DFT results

We ran DFT-PBE on YInSi2O7 [C2] (remark: doubtful: it includes the strain energy of another functional's geometry) and found that its energy of formation is -2.7 eV/atom.
When a sheet of SiS2 is calculated with DFT-PBE, the energy of formation is -0.7 eV/atom.
We ran DFT-PBEsol on B8N4AsP3 [R3m] and found that its energy of formation is -0.2 eV/atom.
When In3PAsSb [Cm] is calculated with DFT-PBE, the energy of formation is -0.2 eV/atom.